Formula; Symmetry; Case; Method; Remark; Result
AsGe2Sn; Pmm2, #25; under 4 GPa; DFT (LDA); -; average electron speed at the Fermi level 9.975 10⁵ m/s
SeTeZn2; P3m1, #156; -; GLLB-SC; -; conduction-band effective mass 0.11 m_e
NbTaSi2; Pmm2; -1% uniaxial strain along [001]; DFT-PBEsol; -; "cell length a 3.248 Å; lattice parameter b 3.986 Å; unit-cell parameter c 4.809 Å; D_calc 8.803 g/cc; mean NN distance 2.646 Å; smallest first-neighbour distance of tantalum 2.645 Å"
Sr2TiVO6; P4/mmm; +1.6% biaxial strain in the (100) plane; MACE-MPA-0 (machine-learned potential); -; cell volume per atom 12 A^3/atom
Ga3As2Sb; P2/m; -; PET-MAD-S 1.6 (machine-learned potential); -; E_form 0.0 eV per atom
Al3Co; P4/mmm, #123; -; DFT (r2SCAN); -; "cell length a 2.728 Å; unit-cell parameter c 7.404 Å; D_calc 4.215 g/cc; mean NN distance 2.520 Å; smallest first-neighbour distance of aluminum 2.450 Å; longest Al bond length in the first coordination shell 3.021 Å"
Hg2MnS3; I-4m2, #119; biaxial ε∥ = +1.5%, (100) plane; DFT-PBE; -; largest on-site spin moment 4.306 μB
Hf2GeSiO8; Cmm2; +1.8% shear strain between [001] and [100]; DFT-PBE; -; harmonic average of the effective mass of holes over crystal directions 2.110 m_e
Cd2Sb2Te5; P-3m1, #164; uniaxial [11-20] strain of +2.25%, laterally clamped; PET-OMat-S+D3(BJ) (machine-learned potential); -; "strain-induced change in total energy 3.562 meV atom⁻¹; σ_uniaxial (tensile > 0) 1.660 GPa"
HfSiC2; P3m1; -; MACE-MPA-0 (machine-learned potential); doubtful: it relaxed to a cell whose proportions differ from the given one's by over 8%; E_form -0.1 eV per atom
CsHgSe; Cmcm, #63; same cell size and shape as CsAuSe; DFT (r2SCAN); -; "mean NN distance 3.004 Å; average distance from the Hg site to its 2 nearest neighbors 2.807 Å"
AlLuO3; P6_3/mmc, #194; -; DFT-PBEsol; -; conduction-band effective mass 0.36 m_e